Computed values

compound  case  method  remark  log10(rate on TiN(100) / rate on SiO2) at 150 °C  log10(rate on TiN(100) / rate on SiO2) at 250 °C
bare TiN(100) vs. amorphous SiO2 (4.1 OH nm⁻²)  initial uptake of TiCl4 after the inhibitor bis(dimethylamino)dimethylsilane (100 Pa; a full layer wherever it stays), P_prec = 10 Pa  transition-state theory on rev-vdW-DF2//r2SCAN+rVV10 (no better than guessing on published processes)  this method missed its lab check on sticking probabilities; first steps on ideal surfaces, not a film's selectivity; one patch of a glass that a learned potential made; the slab has a lower form; this approach missed its lab check on selectivity; uptake on SiO2 may be too high; uptake on TiN(100) may be too high  6.3  5.9